Crystal  Space group  Functional  Result
Mg2MnN3  Cmc21  DFT-r2SCAN  mean Bader charge (Mg) 1.71 e; mean Bader charge (Mn) 1.64 e; mean Bader charge (N) -1.69 e
VIr3Ga2  P4/mmm  DFT-r2SCAN  mean Bader charge (V) 1.29 e; mean Bader charge (Ir) -0.99 e; mean Bader charge (Ga) 0.84 e
FrCu2IBr2  P21/m  r²SCAN+rVV10  mean Bader charge (Fr) 0.86 e; mean Bader charge (Cu) 0.42 e; mean Bader charge (I) -0.38 e; mean Bader charge (Br) -0.66 e
S4Tl4U  C2/m  r²SCAN+rVV10  mean Bader charge (Tl) 0.54 e; mean Bader charge (U) 2.10 e; mean Bader charge (S) -1.06 e
Be2MgP2  P-3m1  DFT-r2SCAN  mean Bader charge (Mg) 1.68 e; mean Bader charge (Be) 1.62 e; mean Bader charge (P) -2.47 e
CuS8V4  F-43m  DFT-r2SCAN  mean Bader charge (Cu) 0.64 e; mean Bader charge (V) 1.57 e; mean Bader charge (S) -0.86 e
Al2Mo  Cmcm  DFT-r2SCAN  mean Bader charge (Mo) -2.11 e; mean Bader charge (Al) 1.05 e
La3Pt2Zn4  C2/m  DFT-r2SCAN  mean Bader charge (La) 1.50 e; mean Bader charge (Pt) -1.57 e; mean Bader charge (Zn) -0.34 e
C7H7NO4S  P21/c  r²SCAN+rVV10  mean Bader charge (C) -0.02 e; mean Bader charge (H) 0.12 e; mean Bader charge (O) -0.93 e; mean Bader charge (N) 0.37 e; mean Bader charge (S) 2.64 e
LiNpRbS3  Cmcm  r²SCAN+rVV10  mean Bader charge (Rb) 0.83 e; mean Bader charge (Li) 0.87 e; mean Bader charge (Np) 2.04 e; mean Bader charge (S) -1.24 e
GdO6PaRa2  Fm-3m  DFT-r2SCAN  mean Bader charge (Ra) 1.62 e; mean Bader charge (Gd) 2.13 e; mean Bader charge (Pa) 2.88 e; mean Bader charge (O) -1.37 e
BBa2Se4  P21/m  r²SCAN+rVV10  mean Bader charge (Ba) 1.44 e; mean Bader charge (B) 0.73 e; mean Bader charge (Se) -0.90 e
KNbO5Sr2  Immm  DFT-r2SCAN  mean Bader charge (K) 0.85 e; mean Bader charge (Sr) 1.58 e; mean Bader charge (Nb) 2.83 e; mean Bader charge (O) -1.37 e
MnPSc  P-62m  DFT-r2SCAN  mean Bader charge (Sc) 1.51 e; mean Bader charge (Mn) 0.28 e; mean Bader charge (P) -1.79 e
CaLaSSe  R3m  r²SCAN+rVV10  mean Bader charge (Ca) 1.46 e; mean Bader charge (La) 1.60 e; mean Bader charge (Se) -1.49 e; mean Bader charge (S) -1.57 e
AgAlSe4Zn2  I-42m  DFT-r2SCAN  mean Bader charge (Ag) 0.32 e; mean Bader charge (Zn) 0.85 e; mean Bader charge (Al) 2.23 e; mean Bader charge (Se) -1.06 e